Calculated properties

ZrTaWMoAl$_{12}$ [Pmm2, orthorhombic] was studied in PBEsol, where its enthalpy of formation equals -0.30 eV/atom.
The (001) surface of ZrTiO4 [I41/a] (7.8 Å film) was studied in rigid-ion Morse (force field), where its surface energy γ equals 1.25 J/m2.
MnP-type NiSi(100) surface (thickness t = 7.6 Å) was studied in PBEsol, where its DOS near E$_{F}$ (about ±0.2 eV) equals 0.556 states/eV per atom.
Within HSE06@PBE, ordered Mg$_{0.5}$Zn$_{0.5}$SiO$_{3}$ [Cm, monoclinic] is found to have a calculated energy gap of 5.27 eV.